r²SCAN-D4//ωB97X-D3(BJ) run on the gas-phase dissociative ionization e⁻ + PH2Me → PH2⁺ + CH3 + 2 e⁻ (remark: not checked against measurements) finished: thermochemical reaction threshold ΔE(0 K) = 12.91 eV
r²SCAN-D4//ωB97X-D3(BJ) run on the gas-phase ion-pair formation e⁻ + SnF(OH) → SnF⁺ + OH⁻ + e⁻ (remark: not checked against measurements) finished: thermochemical reaction threshold ΔE(0 K) = 9.80 eV
ωB97M-V//ωB97X-D3(BJ) run on gas-phase dissociative electron attachment e⁻ + ZrEt → Zr + C2H5⁻ (remark: not checked against measurements; a ground state's spin is unsure; an atom's spin-orbit lowering may be too small) finished: thermochemical reaction threshold ΔE(0 K) = 2.58 eV
PBE0-D3(BJ)//ωB97X-D3(BJ) run on gas-phase dissociative ionization e⁻ + PH2(NEt2) → PH(NEt2)⁺ + H + 2 e⁻ (remark: not checked against measurements) finished: thermochemical reaction threshold ΔE(0 K) = 9.54 eV
PBE0-D3(BJ)//ωB97X-D3(BJ) run on the gas-phase dissociative electron attachment e⁻ + OsCl → Os⁻ + Cl (remark: not checked against measurements; includes a large, rough spin-orbit shift) finished: thermochemical reaction threshold ΔE(0 K) = 2.70 eV
CCSD(T)//ωB97X-D3(BJ) run on electron-impact ion-pair formation from gas-phase CF3CH=CHF giving CHFCHCF2⁺ and F⁻, parent molecule: (E)-1,3,3,3-tetrafluoropropene (remark: not checked against measurements) finished: thermochemical reaction threshold ΔE(0 K) = 9.30 eV
PBE0-D3(BJ)//ωB97X-D3(BJ) run on gas-phase dissociative electron attachment e⁻ + IrMe(CO) → Ir(CO) + CH3⁻ (remark: not checked against measurements) finished: thermochemical reaction threshold ΔE(0 K) = 2.45 eV
ωB97M-V//ωB97X-D3(BJ) run on gas-phase dissociative electron attachment e⁻ + ZnH(SiMe3) → ZnH⁻ + SiMe3 (remark: not checked against measurements) finished: thermochemical reaction threshold ΔE(0 K) = 2.11 eV
r²SCAN-D4//ωB97X-D3(BJ) run on Br atom elimination from CoOBr2 upon gas-phase electron capture to leave the CoOBr⁻ anion (remark: not checked against measurements) finished: thermochemical reaction threshold ΔE(0 K) = -0.66 eV
ωB97M-V//ωB97X-D3(BJ) run on gas-phase dissociative electron attachment e⁻ + SiCpMe3 → SiMe3 + Cp⁻ (remark: not checked against measurements) finished: thermochemical reaction threshold ΔE(0 K) = 1.52 eV
r²SCAN-D4//ωB97X-D3(BJ) run on H atom elimination from ReH2 upon gas-phase electron capture to leave the ReH⁻ anion (remark: not checked against measurements; a ground state's spin is unsure) finished: thermochemical reaction threshold ΔE(0 K) = 2.00 eV
ωB97M-V//ωB97X-D3(BJ) run on electron-impact ion-pair formation of As⁺ and I⁻ from gas-phase AsI (remark: not checked against measurements; an atom's spin-orbit lowering may be too small) finished: thermochemical reaction threshold ΔE(0 K) = 8.68 eV
r²SCAN-D4//ωB97X-D3(BJ) run on gas-phase dissociative ionization e⁻ + ZnEt2(AsH3) → ZnEt2⁺ + AsH3 + 2 e⁻ (remark: not checked against measurements) finished: thermochemical reaction threshold ΔE(0 K) = 7.92 eV
B2GP-PLYP-D3(BJ)//ωB97X-D3(BJ) run on gas-phase ion-pair formation e⁻ + GeMe(NH2)3 → Ge(NH2)3⁺ + CH3⁻ + e⁻ (remark: not checked against measurements) finished: thermochemical reaction threshold ΔE(0 K) = 9.35 eV
PBE0-D3(BJ)//ωB97X-D3(BJ) run on dissociative (e,2e) reaction of gas-phase RuCl2 leading to neutral RuCl and the Cl⁺ ion (remark: not checked against measurements) finished: thermochemical reaction threshold ΔE(0 K) = 16.97 eV
ωB97M-V//ωB97X-D3(BJ) run on gas-phase ion-pair formation e⁻ + AlBr3(SMe2) → AlBr2(SMe2)⁺ + Br⁻ + e⁻ (remark: not checked against measurements) finished: thermochemical reaction threshold ΔE(0 K) = 7.14 eV
B2GP-PLYP-D3(BJ)//ωB97X-D3(BJ) run on the gas-phase dissociative electron attachment e⁻ + B(SiMe3)Cl2 → BCl2⁻ + SiMe3 (remark: not checked against measurements) finished: thermochemical reaction threshold ΔE(0 K) = 2.58 eV
PBE0-D3(BJ)//ωB97X-D3(BJ) run on the gas-phase ion-pair formation e⁻ + TaH4 → TaH3⁺ + H⁻ + e⁻ (remark: not checked against measurements) finished: thermochemical reaction threshold ΔE(0 K) = 10.12 eV
CCSD(T)//ωB97X-D3(BJ) run on Rh(CO)⁻ formation from gaseous Rh(CO)(N2) by electron-induced dipolar dissociation with loss of N2⁺ (remark: not checked against measurements; some of this molecule's thresholds have a large triples correction) finished: thermochemical reaction threshold ΔE(0 K) = 14.92 eV
B2GP-PLYP-D3(BJ)//ωB97X-D3(BJ) run on gas-phase dissociative ionization e⁻ + Ge(NHMe)(NEtMe) → Ge(NHMe) + NEtMe⁺ (rearranged) + 2 e⁻ (remark: not checked against measurements) finished: thermochemical reaction threshold ΔE(0 K) = 8.25 eV
r²SCAN-D4//ωB97X-D3(BJ) run on gas-phase dissociative electron attachment e⁻ + AlH3(NEtMe2) → AlH3⁻ + NEtMe2 (remark: not checked against measurements) finished: thermochemical reaction threshold ΔE(0 K) = 0.81 eV
r²SCAN-D4//ωB97X-D3(BJ) run on the gas-phase dissociative ionization e⁻ + Si2H5Cl → SiH3SiHCl + H⁺ + 2 e⁻, parent molecule: chlorodisilane (remark: not checked against measurements) finished: thermochemical reaction threshold ΔE(0 K) = 17.17 eV
ωB97M-V//ωB97X-D3(BJ) run on ionizing electron collision that splits a free HfF molecule to give F + Hf⁺ + 2e (remark: not checked against measurements; includes a large, rough spin-orbit shift; spin-contaminated; an atom's spin-orbit lowering may be too small) finished: thermochemical reaction threshold ΔE(0 K) = 13.32 eV
PBE0-D3(BJ)//ωB97X-D3(BJ) run on the gas-phase dissociative ionization e⁻ + MoFCl3 → MoCl3⁺ + F + 2 e⁻ (remark: not checked against measurements) finished: thermochemical reaction threshold ΔE(0 K) = 13.53 eV
r²SCAN-D4//ωB97X-D3(BJ) run on formation of the Zr(OH)3⁺/OH⁻ ion pair in electron collisions with free Zr(OH)4 molecules (remark: not checked against measurements) finished: thermochemical reaction threshold ΔE(0 K) = 9.96 eV
ωB97M-V//ωB97X-D3(BJ) run on gas-phase dissociative electron attachment e⁻ + BCl2(OMe) → BCl(OMe)⁻ + Cl (remark: not checked against measurements) finished: thermochemical reaction threshold ΔE(0 K) = 4.23 eV
r²SCAN-D4//ωB97X-D3(BJ) run on the gas-phase dissociative electron attachment e⁻ + AlH(OMe)2 → AlH(OMe) + OCH3⁻ (remark: not checked against measurements) finished: thermochemical reaction threshold ΔE(0 K) = 3.22 eV
CCSD(T)//ωB97X-D3(BJ) run on gas-phase dissociative electron attachment e⁻ + nHexNH2 → CH3CH2CH2CH2CH2CH2NH⁻ + H, parent molecule: hexylamine (remark: not checked against measurements) finished: thermochemical reaction threshold ΔE(0 K) = 3.49 eV
ωB97M-V//ωB97X-D3(BJ) run on F atom elimination from GeHFCl upon gas-phase electron capture to leave the GeHCl⁻ anion (remark: not checked against measurements) finished: thermochemical reaction threshold ΔE(0 K) = 2.51 eV
CCSD(T)//ωB97X-D3(BJ) run on gas-phase ion-pair dissociation e⁻ + TaHF2 → TaF2⁺ + H⁻ + e⁻ (remark: not checked against measurements; a ground state's spin is unsure) finished: thermochemical reaction threshold ΔE(0 K) = 10.52 eV
CCSD(T)//ωB97X-D3(BJ) run on gas-phase ion-pair formation e⁻ + SiH2(nPr) → SiH(nPr)⁺ + H⁻ + e⁻ (remark: not checked against measurements) finished: thermochemical reaction threshold ΔE(0 K) = 10.09 eV
B2GP-PLYP-D3(BJ)//ωB97X-D3(BJ) run on reaction ZrF4(AsH3)(g) + e⁻ → ZrF4⁻(g) + AsH3(g) (remark: not checked against measurements) finished: thermochemical reaction threshold ΔE(0 K) = -0.16 eV